Calculated properties

TASK on r2SCAN geometries gives 4H-SiC (space group P6₃mc) in which Al replaces 6.25% of the C atoms (3.0×10²¹ cm⁻³) (periodic array of neutral dopants, site beside 4 Si (hexagonal), at the undoped r2SCAN lattice, site symmetry 3m, no spin-orbit coupling) (remark: not checked against measurements; another form is close in energy, and other methods may prefer it; the conduction band edge is ill-defined) a shift on doping of the fourth-lowest level into which the conduction band edge splits (minority spin) of 0.021 eV, a spectral weight of the fourth-lowest level into which the conduction band edge splits (minority spin) of 10 %, a shift on doping of the fifth-lowest level into which the conduction band edge splits (minority spin) of 0.297 eV, a spectral weight of the fifth-lowest level into which the conduction band edge splits (minority spin) of 9.0 %, a shift on doping of the sixth-lowest level into which the conduction band edge splits (minority spin) of 0.457 eV and a spectral weight of the sixth-lowest level into which the conduction band edge splits (minority spin) of 23 %. LAK on r2SCAN geometries gives Si3Ge (P-4m2) with N on 12.5% of the Ge sites (1.5×10²¹ cm⁻³) (ordered alloy, periodic array of neutral dopants, at the undoped r2SCAN lattice, site symmetry m, no spin-orbit coupling) (remark: not checked against measurements; another form is close in energy, and other methods may prefer it) a shift on doping of the fourth-lowest level into which the conduction band edge splits (majority spin) of 0.724 eV and a spectral weight of the fourth-lowest level into which the conduction band edge splits (majority spin) of 19 %. LAK on r2SCAN geometries gives 4H-SiC (space group P6₃mc) in which As replaces 6.25% of the C atoms (3.0×10²¹ cm⁻³) (periodic array of neutral dopants, site beside 4 Si (hexagonal), at the undoped r2SCAN lattice, site symmetry 3m, no spin-orbit coupling) (remark: not checked against measurements; another form is close in energy, and other methods may prefer it; its carriers are neither clearly free nor bound; the conduction band edge is ill-defined) a shift on doping of the fourth-lowest level into which the conduction band edge splits of 0.261 eV and a spectral weight of the fourth-lowest level into which the conduction band edge splits of 21 %. LAK on r2SCAN geometries gives 4H-SiC (space group P6₃mc) in which Ga replaces 6.25% of the Si atoms (3.0×10²¹ cm⁻³) (periodic array of neutral dopants, site beside 4 C (hexagonal), at the undoped r2SCAN lattice, site symmetry 3m, no spin-orbit coupling) (remark: not checked against measurements; another form is close in energy, and other methods may prefer it; its carriers are neither clearly free nor bound) a shift on doping of the fourth-lowest level into which the conduction band edge splits of 0.495 eV and a spectral weight of the fourth-lowest level into which the conduction band edge splits of 8 %.